Simulation summary

* Ag1 Al2 La1 Pd1 in Cmme, orthorhombic, Pb_Al (5-fold site), sublattice concentration 1/12: r2SCAN+SOC (remark: doubtful: it includes the strain energy of another functional's geometry) ΔE_sub 0.55 eV
* Ru1 Si2 Sr1 in P21/m, monoclinic, (100) surface plane, d_slab = 9.0 Å: DFT-HSE06 density of electronic states g(E) within roughly 0.2 eV on either side of the Fermi level 0.264 states/eV per atom
* Zn4Cd6SeSTe8 in P1: mBEEF (remark: doubtful: it includes the strain energy of another functional's geometry) mixing energy relative to Zn2Cd3SeTe4 and Zn2Cd3STe4 in the Cm structure 0.170 meV/atom
* Ge4 Mo1 Ru1 in P21/m, monoclinic, (100) surface plane, d_slab = 18.9 Å: OFR2 calculated energy gap 0.00 eV
* Al2 Ge1 Mn2 Si1 in Imma, orthorhombic: DFT-r2SCAN density of electronic states g(E) within roughly 0.4 eV on either side of the Fermi level 0.366 states/eV per atom, degree of spin polarisation around E_F 2.74 %, highest spin magnetic moment among all atomic sites 2.090 Bohr magnetons
* Fe2Pd8Ag in C2/m, (100) surface, 13.2 Å film: DFT-r2SCAN density of electronic states g(E) within roughly 0.2 eV on either side of the Fermi level 0.562 states/eV per atom, degree of spin polarisation around E_F -44.45 %
* Li2 Si1 Zn1 in P63/mmc, hexagonal, (0001) surface plane, d_slab = 8.1 Å: MS-PBEl (remark: doubtful: it includes the strain energy of another functional's geometry) surface energy per unit area 0.38 J/m2
* Bi1 La2 N1 in P4/nmm, tetragonal, (100) surface plane, d_slab = 9.5 Å: BEEF-vdW calculated direct band gap 0.492 eV
* Au1 Ba1 Sc1 Se3 in P21/m, monoclinic, (010) surface plane, d_slab = 8.1 Å: DFT-HSE06 calculated energy gap 2.54 eV
* Ir2 Pd3 in R-3m, rhombohedral: DFT-PBEsol lowest q = 0 optical phonon frequency ν_opt (minus sign if imaginary) 58.53 cm^-1
* C2 In1 Sn1 Y4 in P-6m2, hexagonal, (11-20) surface plane, d_slab = 8.9 Å: DFT-r2SCAN mean nearest-neighbour (NN) spacing 2.518 Å, vertical distance between the film's topmost and bottommost nuclei 7.128 Å, separation of the closest pair of atoms 2.297 Å
* Cd1 S3 Se1 Zn3 in P3m1, trigonal, neutral Cd_Zn (next to 1 S and 3 Se), 32-atom cell, chemical potentials of the pure elements: DFT-r2SCAN formation energy E_f 0.56 eV
* NbReS2Te2 in Imm2: PET-MAD-S 1.6 (machine-learned potential) formation energy from the elements -0.70 eV atom⁻¹
* YMnRuC2 in I-4m2, neutral Ru vacancy, 25-atom cell: HSE12 (remark: doubtful) M_tot per cell 12.06 Bohr magnetons
* S1 Se4 Sn5 in C2/m, monoclinic, (100) surface plane, d_slab = 18.1 Å: MS-PBEl (remark: doubtful: it includes the strain energy of another functional's geometry) surface energy per unit area 0.16 J/m2
* Ga1 In1 S1 Se1 in P2/m, monoclinic, (100) surface plane, d_slab = 18.9 Å: DFT-HSE06 calculated energy gap 0.00 eV